First-principles data

- W(110) (clean surface), C atom (in CO; bonded to O, and to 3 W of the surface) of the adsorbed product of the step Ni(CO)4 → Ni(CO)3* + CO*, coverage = 0.88/nm2: PBEsol ΔSCF on r2SCAN+rVV10 geometries (remark: not checked against measurements; the product may have lower forms) C 1s BE shift (adsorbate-free surface WF added, ref. C bound to O and Ni in Ni(CO)<sub>4</sub> gas) -4.08 eV
- nitrided SiO<sub>2</sub>/4H-SiC (polar faces), C atom (bonded to 4 Si at 1.86 to 1.92 Å; 2.4 Å from the defect's centre; 3.3 Å into the 4H-SiC from the interface at the C face (000-1) of 4H-SiC) at interstitial H (charge -1; 2.1 Å into the 4H-SiC from the interface at the C face (000-1) of 4H-SiC) in a stack: r2SCAN ΔSCF on HSE06 geometries (remark: atoms' shifts narrowly missed their lab check; one small model of the interface) C 1s core-level shift relative to the mean binding energy inside defect-free 4H-SiC -0.43 eV